Simulation summary

We ran DFT-r2SCAN on PtGe4 in Ccce and found that its modulus of rigidity is 58 GPa and its tensile modulus is 145 GPa.
When CaAu$_{2}$P$_{4}$ in Fddd is calculated with DFT-r2SCAN, the modulus of rigidity is 14 GPa and the tensile modulus is 40 GPa.
When Hf4CoBi2 in I4/mcm is calculated with DFT-r2SCAN, the modulus of rigidity is 56 GPa and the tensile modulus is 139 GPa.
We ran r2SCAN+rVV10 on BiP$_{5}$ in Cmc2$_{1}$ and found that its modulus of rigidity is 18 GPa and its tensile modulus is 45 GPa.
We ran DFT-r2SCAN on Zn4Sn3WP16O48 in P1 and found that its modulus of rigidity is 20 GPa and its tensile modulus is 51 GPa.
We ran r2SCAN+rVV10 on YBiMgSe$_{4}$ in P2/m and found that its modulus of rigidity is 30 GPa and its tensile modulus is 75 GPa.
When Zr$_{4}$CuAl in P4/mmm is calculated with DFT-r2SCAN, the modulus of rigidity is 41 GPa and the tensile modulus is 108 GPa.
When LuNiP in P6$_{3}$/mmc is calculated with DFT-r2SCAN, the modulus of rigidity is 72 GPa and the tensile modulus is 183 GPa.
We ran r2SCAN+rVV10 on Hf$_{5}$Zn$_{3}$ in P4/mmm and found that its modulus of rigidity is 60 GPa and its tensile modulus is 156 GPa.
We ran DFT-r2SCAN on Y$_{2}$Pd$_{3}$Al$_{5}$ in Ibam and found that its modulus of rigidity is 42 GPa and its tensile modulus is 113 GPa.
When HoGa$_{3}$ in P6$_{3}$/mmc is calculated with DFT-r2SCAN, the modulus of rigidity is 54 GPa and the tensile modulus is 132 GPa.
We ran r2SCAN+rVV10 on L12-ordered Pt$_{3}$Cu and found that its modulus of rigidity is 82 GPa and its tensile modulus is 222 GPa.